O vacancy decorated with SH near the interface of amorphous Al2O3 on amorphous InGaZnO4, 0.6 Å into the amorphous Al2O3 from interface 1 by r2SCAN (remark: one site in one model; a lower structure may be missing; the passivant doesn't stay bonded at the defect; not checked against measurements) => Eb (positive if bound) relative to an isolated SH radical at fixed charge +2 -0.56 eV, SH binding energy Eb (vs. free radical, positive = bound, EF at a-InGaZnO4 midgap) 0.34 eV
Si dangling bond (backed by three O) with added SH near the interface of SiO2 on Si(001), 3.1 Å into the amorphous SiO2 from interface 1 by HISS (remark: one site in one model; the site was built around H, so may be tight; a lower structure may be missing; not checked against measurements) => Eb (positive if bound) relative to an isolated SH radical at fixed charge 0 4.15 eV, binding energy (positive if bound) relative to a free SH radical (Fermi level at the VBM of Si) 3.72 eV, binding energy (positive if bound) relative to a free SH radical (Fermi level at mid-gap of Si) 4.15 eV, binding energy (positive if bound) relative to a free SH radical (Fermi level at the CBM of Si) 4.15 eV
an O vacancy with added SH near the interface of amorphous SiO2 on amorphous InGaZnO4 (model 2), 1.2 Å into the amorphous InGaZnO4 from interface 1 by r2SCAN (remark: one site in one model; the passivant doesn't stay bonded at the defect; includes a wider rearrangement of the stack; not checked against measurements) => Eb (positive if bound) relative to an isolated SH radical at fixed charge +1 4.60 eV